Calculations on CSc₃Tl (Pm3̄m) (r2SCAN structure) with HSE06 + Boltzmann transport with a constant relaxation time (remark: the same calculation in r2SCAN missed its lab check on Hall coefficients for a constant mean free path; its Fermi surface is small, so slight doping could change this greatly) yield an ordinary RH at 295 K (low-field limit, negative if electron-like) of -127 ×10⁻¹⁰ m³/C.
With r2SCAN with HSE06 band edges + a polaron self-interaction correction, we obtain for a Be substitutional on Si (BeSi) in sinoite (disilicon dinitride oxide) (in the growth that favours it most, with chemical potentials relative to the elements of -2.09 eV for Be and -1.6 eV for Si) (remark: not checked against measurements) a defect formation energy at the valence band maximum (q = -1) of 6.29 eV.